Q: What does the study of adsorption in HSE06 (starting from r²SCAN's structures) give for a (010)-oriented ZnIn2SiN4 surface (space group #33)?
A: The DFT-HSE06 adsorption energy of atomic oxygen is 2.08 eV, the DFT-HSE06 adsorption energy of atomic sulfur is -0.40 eV and the difference in adsorption energies (O minus S) at the HSE06 level is 2.48 eV.

Q: What does the study of adsorption in HSE06 (starting from r²SCAN+rVV10's structures) give for a (010)-oriented Zn2SnSiN4 surface (space group #31) (slab: large)?
A: The DFT-HSE06 adsorption energy of atomic oxygen is 2.70 eV, the DFT-HSE06 adsorption energy of atomic sulfur is 0.29 eV and the difference in adsorption energies (O minus S) at the HSE06 level is 2.41 eV.

Task: estimate the the study of adsorption in HSE06 (starting from r²SCAN+rVV10's structures) result for the (010) face of indium aluminum arsenide InAl2As3 (space group #9).
Answer: DFT-HSE06 adsorption energy of atomic oxygen 0.27 eV, DFT-HSE06 adsorption energy of atomic sulfur 0.00 eV and difference in adsorption energies (O minus S) at the HSE06 level 0.27 eV

Task: estimate the the study of adsorption in HSE06 (starting from r²SCAN's structures) result for the (0001) face of titanium mercury carbide Ti3Hg2C2 (space group #166).
Answer: DFT-HSE06 adsorption energy of atomic oxygen 2.03 eV

Q: What does the study of adsorption in HSE06 (starting from r²SCAN+rVV10's structures) give for the (11-20) face of cadmium zinc telluride Cd4ZnTe5 (space group #160)?
A: The DFT-HSE06 adsorption energy of atomic oxygen is 2.04 eV, the DFT-HSE06 adsorption energy of atomic sulfur is 0.75 eV and the difference in adsorption energies (O minus S) at the HSE06 level is 1.29 eV.